With ωB97M-V//ωB97X-D3(BJ), we obtain for the dissociation of NiHF⁻ into NiF and H⁻ in the gas phase (remark: not checked against measurements) a dissociation energy at 0 K of 4.03 eV.